DFT results

With DFT (PBEsol), we obtain for Pt2Al3 (P-3m1) a mean density of states in a window of roughly ±0.2 eV centred on E_F of 0.174 states/eV per atom, a G_H of 80.63 GPa, an aggregate Young's modulus Y (VRH) of 208.3 GPa, a c11 of 264.2 GPa, a c12 of 116.3 GPa and a c13 of 106.9 GPa.
Calculations on MgGeP2 (P3m1) with r2SCAN meta-GGA (remark: doubtful) yield a mean density of states in a window of roughly ±0.2 eV centred on E_F of 0.097 states/eV per atom.
Calculations on NbRuCo2 (P4/mmm) with DFT (PBE) yield a mean density of states in a window of roughly ±0.2 eV centred on E_F of 1.066 states/eV per atom and a mean carrier speed at the Fermi energy of 3.220 10⁵ m/s.
Calculations on trigonal SrSn2Sb2 (P-3m1, no. 164) with r2SCAN meta-GGA yield a mean density of states in a window of roughly ±0.2 eV centred on E_F of 0.495 states/eV per atom.